DFT results

Compound, Space group, Method, Remark, Result
LaYO3, R-3, HSE06, -, c44 51.10 GPa; Poisson's ratio (Hill) 0.321; polycrystalline longitudinal elastic wave velocity v_l 5.855 km s⁻¹; S-wave velocity of the polycrystalline material 3.004 km s⁻¹; Debye temperature from elastic constants 397.8 K
ordered Hf0.25Zr0.75Se2, No. 166, r2SCAN+D3(BJ), -, "c44 4.18 GPa; E_mix (ref. ZrSe2 and HfSe2, both R-3m) 0.566 meV atom⁻¹; Poisson's ratio (Hill) 0.278"
CdZn4S3Se2, I-4m2, Stillinger-Weber (force field), -, c44 28.54 GPa; Poisson's ratio (Hill) 0.334; polycrystalline longitudinal elastic wave velocity v_l 4.846 km s⁻¹; S-wave velocity of the polycrystalline material 2.420 km s⁻¹; Debye temperature from elastic constants 289.0 K
Ti2Co2Cu, No. 127, PET-OMat-S (machine-learned potential), -, c44 58.08 GPa; Poisson's ratio (Hill) 0.346; polycrystalline longitudinal elastic wave velocity v_l 5.674 km s⁻¹; S-wave velocity of the polycrystalline material 2.751 km s⁻¹; Debye temperature from elastic constants 388.9 K
AlTiSiN, P63mc, MACE-MPA-0 (machine-learned potential), doubtful: it relaxed to a cell whose proportions differ from the given one's by over 8%, c44 11.89 GPa; Poisson's ratio (Hill) 0.398
La3Rh2AgIn3, No. 189, PET-MAD-S 1.6 (machine-learned potential), -, c44 41.53 GPa; Poisson's ratio (Hill) 0.322; polycrystalline longitudinal elastic wave velocity v_l 3.729 km s⁻¹; S-wave velocity of the polycrystalline material 1.911 km s⁻¹; Debye temperature from elastic constants 221.4 K
PdNi5, No. 189, MEAM (force field), -, c44 65.71 GPa; Poisson's ratio (Hill) 0.311; polycrystalline longitudinal elastic wave velocity v_l 5.579 km s⁻¹; S-wave velocity of the polycrystalline material 2.924 km s⁻¹; Debye temperature from elastic constants 428.7 K
Co4PtNi, P6/mmm, EAM (force field), -, c44 30.25 GPa; Poisson's ratio (Hill) 0.365; polycrystalline longitudinal elastic wave velocity v_l 4.954 km s⁻¹; S-wave velocity of the polycrystalline material 2.287 km s⁻¹; Debye temperature from elastic constants 340.1 K
Co3Pt3Cu, No. 160, PET-OMat-S (machine-learned potential), -, c44 67.44 GPa; Poisson's ratio (Hill) 0.302
Ga2GeS, I-42d, PBEsol, -, c44 43.37 GPa; Poisson's ratio (Hill) 0.277; polycrystalline longitudinal elastic wave velocity v_l 4.889 km s⁻¹; S-wave velocity of the polycrystalline material 2.716 km s⁻¹; Debye temperature from elastic constants 320.4 K
CdZn4S4Se, No. 119, Stillinger-Weber (force field), -, c44 33.18 GPa; Poisson's ratio (Hill) 0.322; polycrystalline longitudinal elastic wave velocity v_l 5.159 km s⁻¹; S-wave velocity of the polycrystalline material 2.642 km s⁻¹; Debye temperature from elastic constants 317.4 K
Mg5La4Y, P4/mmm, PET-OMat-S (machine-learned potential), -, c44 32.97 GPa; Poisson's ratio (Hill) 0.295
Ga2Al2NP3, No. 156, PBEsol, -, c44 42.50 GPa; Poisson's ratio (Hill) 0.286; calculated Vickers hardness (empirical relation) 7.375 GPa; polycrystalline longitudinal elastic wave velocity v_l 6.802 km s⁻¹; S-wave velocity of the polycrystalline material 3.721 km s⁻¹; Debye temperature from elastic constants 474.3 K
Sc5Bi4Se, I4/mmm, MACE-MPA-0 (machine-learned potential), -, c44 27.27 GPa; Poisson's ratio (Hill) 0.255; polycrystalline longitudinal elastic wave velocity v_l 3.841 km s⁻¹; S-wave velocity of the polycrystalline material 2.203 km s⁻¹; Debye temperature from elastic constants 245.8 K
HfTi4N4, No. 87, SevenNet-0 (machine-learned potential), -, c44 95.25 GPa; Poisson's ratio (Hill) 0.293; polycrystalline longitudinal elastic wave velocity v_l 7.429 km s⁻¹; S-wave velocity of the polycrystalline material 4.019 km s⁻¹; Debye temperature from elastic constants 599.2 K
RhZn8, No. 139, PET-MAD-S 1.6 (machine-learned potential), doubtful: it relaxed to a cell whose proportions differ from the given one's by over 8%, c44 48.49 GPa; Poisson's ratio (Hill) 0.391